Calculated properties

Task: estimate the PBE+D3(BJ) result for a nanosheet of tantalum tin selenide (TaSnSe4) [P2/m, monoclinic] (layer count 3).
Answer: density of states within about 0.2 eV of the Fermi level 0.404 states/eV per atom

Q: What does PET-MAD-S 1.6 (machine-learned potential) give for Ag3Cl2F [I4/mmm, tetragonal]?
A: The volume is 19.4 Å³ per atom.